First-principles data

LaPd8Cu4 in C2/m, neutral Pd-on-Cu antisite, 26-atom cell, from the pure elements by DFT (r2SCAN) -> formation enthalpy 0.31 eV